First-principles data

intermetallic Mn3Ru (P4/mmm, no. 123) by r2SCAN meta-GGA => magnetic moment 1.03 μB/atom
barium calcium arsenide Ba2CaAs2 (Ibam, no. 72) by r2SCAN+rVV10 => density 4.38 g/cm³, energy above competing phases 25 meV/atom, cohesive energy 3.92 eV/atom
tantalum selenide Ta5Se2 (I4/mmm, no. 139) by optB86b-vdW => volume 18.8 Å³/atom
holmium nickel silicide Ho2NiSi (P21/m, no. 11) by r2SCAN meta-GGA => product of λ and the phonons' mean square energy in r2SCAN, with any correction for spin-orbit coupling 70 meV², logarithmic mean energy of the phonons that couple in r2SCAN, with any correction for spin-orbit coupling 12.6 meV
ScPtIn (P-62m), (20-21) surface by r2SCAN meta-GGA => surface energy 1.32 J/m2
MgNbFe4 (F-43m) by r2SCAN, from the optical spectrum => plasma energy of the free electrons 3.04 eV
cesium cadmium phosphide CsCd4P3 (P4/mmm, no. 123) by strained cells' levels (r2SCAN, without spin-orbit coupling) => electrons' deformation potential 5.8 eV
Nd5CuBi3 (P63/mcm) by r2SCAN+rVV10 (remark: 4f levels left out) => theoretical band gap 0.00 eV
Zr3SiO8 (I-42m, no. 121) by r2SCAN meta-GGA => electron effective mass 1.89 m_e
luzonite Ga3AlAs4 (P-43m, no. 215) by r2SCAN meta-GGA => shear modulus 47 GPa, Young's modulus 116 GPa
Ca5Sn2As6 (Pbam), (010) surface by r2SCAN+rVV10 => surface energy 0.80 J/m2
SnTaS2 (P63/mmc) by r2SCAN+rVV10 => shear modulus 33 GPa, Young's modulus 89 GPa
intermetallic LiZn3Ga (P21/m, no. 11) by r2SCAN meta-GGA => formation energy -0.13 eV/atom
strontium bismuth tantalum oxide Sr2BiTaO6 (C2/m, no. 12), (1 1 0) surface by r2SCAN meta-GGA (remark: perhaps lowered by a distortion) => surface energy 0.70 J/m2
CuBSeS (I212121, no. 24) by MPB, on r2SCAN with the gap of HSE06 => least pitch of two waveguides at 1550 nm 1354 nm
paramelaconite (Cu4O3) by r2SCAN meta-GGA => bulk modulus 140 GPa